First-principles data

Y3CuGa2Al3 (space group P-62m, hexagonal) by r²SCAN -> average net Bader charge per Y atom 1.55 e, average net Bader charge per Cu atom -1.73 e, average net Bader charge per Ga atom -1.92 e, average net Bader charge per Al atom 0.31 e